With PBEsol, we obtain for the neutral V_{F} defect in LiCaGaF6 (P312, No. 149) (27-atom cell, μi = μi(pure element)) a formation energy of 5.71 eV. Calculations on the neutral C_{i} defect in RhZn2Ga (P63/mmc, No. 194) (32-atom cell, μi = μi(pure element)) with HSE06 (remark: doubtful: it includes the strain energy of another functional's geometry) yield a formation energy of 1.98 eV. Calculations on the neutral V_{As} defect (site 3 of 3) in La2MnPt3As4 (P-4m2, No. 115) (30-atom cell, μi = μi(pure element)) with PBEsol (remark: not the ground state) yield a formation energy of 2.56 eV. Calculations on the neutral Si_{i} defect in silicon ditelluride (SiTe2) (C2/c, No. 15) (36-atom simulation cell, Te-rich chemical potentials) with OFR2 (remark: doubtful: it includes the strain energy of another functional's geometry) yield a formation energy of 1.74 eV.